First-principles data

Q: What does PBEsol, with the gap widened to HSE06's give for B2 potassium hydride (carriers: holes)?
A: The electronic permittivity with the gap widened to HSE06's is 2.9 and the static permittivity with the gap widened to HSE06's is 10.7.